DFT results

Within HSE12+SOC, tetragonal Ti₂IrSi₂ (space group P4/mbm, no. 127) is found to have a mean density of states in a window of roughly ±0.2 eV centred on EF of 0.269 states/eV per atom.
Within rMS-RPBEl, orthorhombic Sc₄SnSe₃ (space group Cmmm, no. 65) (ε_biax = -2.25% in the (010) plane) is found to have a mean density of states in a window of roughly ±0.2 eV centred on EF of 0.422 states/eV per atom.
Within AM05, tetragonal Cs₂CrClBr₅ (space group I4mm, no. 107) is found to have a mean density of states in a window of roughly ±0.2 eV centred on EF of 0.979 states/eV per atom, a spin polarization P close to the Fermi level of 74.72 % and a largest local magnetic moment (spin contribution) of 2.435 Bohr magnetons.
monoclinic Sr₂ZrNbO₆ (space group C2/m, no. 12) was studied in r2SCAN meta-GGA, where its mean density of states in a window of roughly ±0.2 eV centred on EF equals 0.248 states/eV per atom, its isotropic shear modulus μ (Hill approximation) equals 65.32 GPa, its Young's modulus (Voigt–Reuss–Hill average) equals 173.6 GPa, its ν_VRH equals 0.329, its polycrystalline longitudinal sound velocity equals 6.765 km/s and its polycrystalline shear wave velocity equals 3.417 km/s.
Within r2SCAN meta-GGA, rhombohedral Fe₂Ir₂Pd₃ (space group R3m, no. 160) is found to have a mean density of states in a window of roughly ±0.2 eV centred on EF of 1.009 states/eV per atom, a spin polarization P close to the Fermi level of -1.23 % and a largest local magnetic moment (spin contribution) of 3.273 Bohr magnetons.
Within DFT (PBEsol), tetragonal LaCu₆As₂ (space group P4/mmm, no. 123) (with the lattice vectors of SrCu₆As₂) is found to have a mean density of states in a window of roughly ±0.2 eV centred on EF of 0.355 states/eV per atom.
Ag2InBi3 (space group Amm2) was studied in MGGAC, where its mean density of states in a window of roughly ±0.2 eV centred on EF equals 0.398 states/eV per atom.
Within DFT (PBEsol), Fe2PtAu3Ir2 (space group Pmmm) is found to have a mean density of states in a window of roughly ±0.2 eV centred on EF of 1.014 states/eV per atom, a spin polarization P close to the Fermi level of -49.13 % and a largest local magnetic moment (spin contribution) of 3.150 Bohr magnetons.
Within BEEF-vdW, Ti2AlN (space group P63/mmc) (+0.8% uniaxial strain along [0001]) is found to have a mean density of states in a window of roughly ±0.2 eV centred on EF of 0.483 states/eV per atom.
hexagonal FeNiSi (space group P6₃/mmc, no. 194) was studied in DFT (PBEsol), where its mean density of states in a window of roughly ±0.2 eV centred on EF equals 1.040 states/eV per atom, its spin polarization P close to the Fermi level equals -50.75 %, its isotropic shear modulus μ (Hill approximation) equals 63.34 GPa, its Young's modulus (Voigt–Reuss–Hill average) equals 172.5 GPa, its elastic stiffness c11 equals 307.8 GPa and its elastic stiffness c12 equals 226.7 GPa.
orthorhombic Ba₃BiAs₄ (space group Immm, no. 71) (under uniaxial strain of +0.75% in the [001] direction) was studied in DFT (PBEsol), where its mean density of states in a window of roughly ±0.2 eV centred on EF equals 0.366 states/eV per atom, its strain energy Es equals 0.221 meV atom⁻¹ and its uniaxial stress (+ tensile, − compressive) equals 0.332 GPa.
tetragonal Mg₄LaAl₃ (space group P4/mmm, no. 123) (ε_biax = -2% in the (100) plane) was studied in DFT (PBEsol), where its mean density of states in a window of roughly ±0.2 eV centred on EF equals 0.367 states/eV per atom, its strain energy Es equals 5.246 meV atom⁻¹ and its mean in-plane normal stress in the tension-positive convention equals -1.913 GPa.
trigonal CTi₂ (space group P3̄m1, no. 164) was studied in MS0, where its mean density of states in a window of roughly ±0.2 eV centred on EF equals 0.725 states/eV per atom and its average Fermi velocity equals 2.737 10⁵ m/s.
Within r2SCAN meta-GGA, La2LuSn2 (space group Immm) is found to have a mean density of states in a window of roughly ±0.2 eV centred on EF of 0.814 states/eV per atom, an isotropic shear modulus μ (Hill approximation) of 36.48 GPa, a Young's modulus (Voigt–Reuss–Hill average) of 90.28 GPa, a ν_VRH of 0.237, a polycrystalline longitudinal sound velocity of 3.831 km/s and a polycrystalline shear wave velocity of 2.248 km/s.
monoclinic Pt₃TeSe₃S₂ (space group Cm, no. 8) (ε_biax = -1.5% in the (010) plane) was studied in HSE06 hybrid DFT, where its mean density of states in a window of roughly ±0.2 eV centred on EF equals 0.088 states/eV per atom.
Within r2SCAN+D3(BJ), tetragonal TiNbTe (space group P4/nmm, no. 129) (with the lattice vectors of TiNbSe) is found to have a mean density of states in a window of roughly ±0.2 eV centred on EF of 0.709 states/eV per atom.